First-principles data

wurtzite aluminium nitride (space group P6<sub>3</sub>mc), W<sub>Al</sub> defect, charge 0, spin 3/2, about Cs symmetry, nucleus: Al with 4 N at 1.86 to 1.90 Å, 3.31 Å from the atom with the most spin, mean of 2 alike
functional: PBEsol on HSE06 geometries
remark: the ground state is unsure
aluminum-27 nuclear quadrupole coupling eQV_zz/h: 2.20 MHz
local spin population from Voronoi analysis: 0.017 electrons

sapphire (aluminium oxide), Ru<sub>Al</sub> defect, charge +2, spin 3/2, about C3 symmetry, nucleus: Al with 6 O at 1.80 to 2.06 Å, 2.88 Å from the atom with the most spin, mean of 3 alike
functional: r²SCAN on HSE06 geometries
aluminum-27 nuclear quadrupole coupling eQV_zz/h: -3.32 MHz
local spin population from Voronoi analysis: 0.004 electrons